Computed values

Compound; System; Method; Remark; Result
near-interface C_O plus H in an a-HfO2/a-In3GaZn2O8 stack; distance from interface 1 into the amorphous In3GaZn2O8: 0.5 Å; r2SCAN; "one site in one model; one charge is only metastable; the passivant doesn't stay bonded at the defect; includes a wider rearrangement of the stack; the same calculation in HSE06 missed its lab check"; (+3/+2) charge transition level above the a-In3GaZn2O8 VBM 2.33 eV
interstitial O near the a-Al2O3/a-In3GaZn2O8 interface; site 2.4 Å deep on the a-In3GaZn2O8 side of interface 1, coordination 2 Ga + 1 O for q = +2, 2 Ga + 1 Zn for q = -2; HSE06; "one site in one model; the defect moves or rebonds away from this site; this method missed its lab check"; "(+1/0) charge transition level above the a-In3GaZn2O8 VBM 1.11 eV; (+1/0) charge transition level below the CBM of amorphous In3GaZn2O8 1.16 eV; (+1/0) charge transition level above the a-Al2O3 VBM 0.95 eV; (+1/0) charge transition level below the CBM of amorphous Al2O3 4.49 eV"